Simulation summary

Formula & Space group & Case & Method & Remark & Result \\
\hline
atomic fluorine occupying a subsurface interstice of the stepped Rh(211) facet & - & the most weakly bound atom of an adsorbed layer of 5.6 F atoms/nm² (4 per cell), with the others left on the surface, most stable site up to 2.15 Å deep & rev-vdW-DF2 & metastable, as a structure with a displaced host atom lies lower & F vib. freq. (fixed host, min. of 3 modes) 350 cm-1; vibrational wavenumber of F in the frozen host (intermediate mode of three) 397 cm-1; highest of the three F normal-mode frequencies in a rigid host 400 cm-1 \\
amorphous In-Ga-Zn oxide (In:Ga:Zn = 3:1:2) & - & H atom (neighbours Ga at 1.64 Å (which has 4 O), In at 2.16 Å (5 O); nearest O at 2.42 and 2.56 Å) at an O vacancy with one H 2.0 Å away (charge -1; as H on metal; the missing O was bonded to 3 In; the metals nearest to the vacant site are In at 1.7 Å, In at 1.7 Å, In at 2.2 Å, Ga at 3.6 Å and Ga at 3.6 Å) & DFT (r2SCAN) & such values missed their lab check, which had only other elements; a learned potential made the glass; metals trap two of the electrons, and in HSE06 such forms are almost never as stable as charge +1 & ²H quadrupole coupling constant C_Q 0.056 MHz; EFG tensor asymmetry 0.35 \\
CH₃OH* → CH₂OH* + H* on Mo(110) precovered with 8.9 Cl/nm² & - & 1.12 nm² cell & rev-vdW-DF2 & not checked against measurements; the layer rearranges into a higher form than its reference, and a lower one may exist & reaction energy at infinite separation of the adsorbed species 1.00 eV \\
amorphous Ga-Zn oxide (Ga:Zn = 1:1) & - & Ga atom (bonded to 5 O at 1.89 to 2.07 Å), defect-free, quenched sample 8 & LAK on r2SCAN geometries & such values missed their lab check; a learned potential made the glass & ⁷¹Ga quadrupolar coupling constant C_Q 7.2 MHz \\
adsorbate-free β-Si₃N₄(0001) & - & surface Si atom (bonded to 3 N, and to F of the adsorbate; 0.2 Å below the adsorbate-free surface's top heavy atom; one of 3 alike) beside reacted NF3 (split into N (on N) and 3 × F (on Si)), coverage 0.67 per nm² & HSE06 ΔSCF on r2SCAN+rVV10 geometries & its lab check passed, but had no case like this; the surface is metastable, as it has a lower form; other products may be lower & Si 2p3/2 BE (vs. E_vac of the adsorbate-free surface, one-point calibration to experiment) 107.37 eV; Si 2p3/2 chemical shift referenced to the substrate's own Si 2p3/2 line 0.56 eV \\
one O2 molecule on free-standing graphene with a divacancy whose 4 rim atoms are replaced by N & - & dissociated and chemisorbed & r2SCAN+rVV10 & one such state, which may not be the lowest & distance between the center of mass and the sheet midplane 0.00 Å; radial distance of the mass center from the surface normal through the defect center 0.97 Å; Bader charge of the molecule's atoms together -0.99 e; minimum molecule–sheet distance d(O_mol–N_sheet) 1.26 Å; O-O distance between the molecule's formerly bonded atoms 2.601 Å; maximum displacement of the membrane atoms 0.78 Å \\
tetragonal FePd & P4/mmm & mode I cleavage on (001), L10 structure, cut between atomic planes 1.86 Å apart, with Fe outermost on one side and Pd on the other & DFT (PBEsol) & - & largest site magnetic moment with the two halves pulled rigidly apart by 1.4 Å 2.99 Bohr magnetons; largest site magnetic moment with the two halves pulled rigidly apart by 1.9 Å 2.99 Bohr magnetons; largest site magnetic moment with the two halves pulled rigidly apart by 2.6 Å 2.98 Bohr magnetons; largest site magnetic moment with the two halves pulled rigidly apart by 3.6 Å 2.97 Bohr magnetons; largest local moment μ_max in the unrelaxed, widely separated halves 2.97 Bohr magnetons \\
zinc-blende InP & - & Ir-for-In substitution, in its lowest form at each charge & DFT (r2SCAN) & - & algebraically smallest eigenvalue of Pij, the elastic dipole tensor, in the +1 charge state with EF at the valence-band edge (positive if the crystal expands) -8.3 eV; elastic dipole P_mid (intermediate eigenvalue, positive for outward expansion of the crystal), charge +1, EF = VBM -7.9 eV; highest principal component of the elastic dipole tensor, P_max (charge state +1, Fermi level at the valence band maximum, positive for expansion of the host) -2.9 eV \\
zinc-blende ZnSe & F-43m & Re-for-Zn substitution & DD-RSH-CAM & spin-orbit coupling matters here, and is left out; less sure for a partly filled d or f shell & (2+/+) CTL above the VBM 0.68 eV; (2+/+) CTL below the CBM 2.41 eV; (+/0) CTL above the VBM 1.46 eV; (+/0) CTL below the CBM 1.62 eV \\
isolated Mo atom adsorbed on Pt(111) covered by two pseudomorphic Ag overlayers & - & - & transition-state theory on r2SCAN+rVV10 with PBEsol's prefactor & not checked against measurements; the slab's magnetism may be an artefact; the added element's arrangement is assumed; only a scale, as the barrier is under 3 kT & single-path hopping rate in the most favourable direction at 25 °C 6.6e+11 s⁻¹; single-path hopping rate in the most favourable direction at 100 °C 7.6e+11 s⁻¹; single-path hopping rate in the most favourable direction at 250 °C 9e+11 s⁻¹; single-path hopping rate in the most favourable direction at 400 °C 9.9e+11 s⁻¹ \\
amorphous InGaZnO_x (In/Ga/Zn molar ratio 2/2/1) & - & O atom (neighbours Zn at 1.91 Å (which has 4 O), Zn at 1.95 Å (5 O), In at 2.05 Å (5 O)), defect-free, quenched sample 5, rearranged to a lower form, 1 eV broadening, energy scale calibrated to ZnO's measured peak & r2SCAN with a full core hole & not checked against measurements; a learned potential made the glass & peak absorption cross section at the oxygen K edge (1st peak out of 4) 0.55 Mb; σ_peak (O K-edge, 2nd of 4 peaks) 0.89 Mb; O K-edge NEXAFS cross section at the 3rd of 4 maxima 0.75 Mb; oxygen K-edge X-ray absorption cross section at peak 4 of 4 0.61 Mb \\
wurtzite ZnO & P63mc & Cu on Zn's site next to a vacancy of O, net spin 1 μB at charge 0 and 0 μB at charge -1 & DD-r2SCAN + one-dimensional multiphonon theory with HSE06 coupling & one charge is never the lowest (negative U); the carrier changes its orbital on the way; from an extrapolated curve; other routes probably dominate; such values missed their lab check badly, and real capture can be far faster & hole capture cross section by direct multiphonon emission at room temperature for the defect in charge state -1 7e-20 cm² \\